Computed values

trigonal Se, +2.4% biaxial strain in the (0001) plane
functional: PBEsol+D3(BJ)
effective mass of electrons: 0.12 mₑ

GaAgSeTe [Cc], +1.2% biaxial strain in the (001) plane
functional: PW91
remark: doubtful: the gap is so narrow that the bands may be inverted
effective mass of electrons: 0.04 mₑ

CdSn₃O₄ [C2/m]
functional: GLLB-SC
effective mass of electrons: 0.78 mₑ

Rb3As5O9 [P31m]
functional: GGA-PBEsol
effective mass of electrons: 0.62 mₑ

ScCsOS [Pmm2]
functional: GGA-PBE
remark: doubtful
effective mass of electrons: 0.52 mₑ

Zn₄CdMgO₆ [P3m1]
functional: mBJ
effective mass of electrons: 0.49 mₑ

W2Mo2SSe7 [Pm], +4.5% biaxial strain in the (001) plane
functional: r2SCAN+D3(BJ)
effective mass of electrons: 0.52 mₑ

Ga₃ScO₆ [Cm], +1% biaxial strain in the (001) plane
functional: r²SCAN
effective mass of electrons: 0.31 mₑ

ordered CsTlBr₁.₅Cl₁.₅ [Fmm2], -0.8% uniaxial strain along [010]
functional: GGA-PBEsol
remark: doubtful: the gap is so narrow that the bands may be inverted
effective mass of electrons: 0.22 mₑ

KLaSn2O6 [Pmm2]
functional: GGA-PBEsol
effective mass of electrons: 0.19 mₑ

ordered Mg₀.₅Zn₀.₅O [R3m], at 4 GPa
functional: r²SCAN
effective mass of electrons: 0.29 mₑ

MgB₂TiO₆ [R3̄]
functional: GGA-PBEsol
remark: doubtful
effective mass of electrons: 4.00 mₑ

ordered Mg₀.₂Zn₀.₈S [R3m], +3% biaxial strain in the (0001) plane, other dimensions held
functional: PBE+D4
effective mass of electrons: 0.17 mₑ

ordered W₀.₅Mo₀.₅S₀.₇₅Se₁.₂₅ [P3m1], +1.5% biaxial strain in the (0001) plane, other dimensions held
functional: PBE+D3(BJ)
effective mass of electrons: 0.72 mₑ

Mg5SeTe4 [R3m]
functional: PBE+D3
effective mass of electrons: 0.21 mₑ

Li6S2HI [C2], +1.5% biaxial strain in the (001) plane
functional: GGA-PBEsol
effective mass of electrons: 0.46 mₑ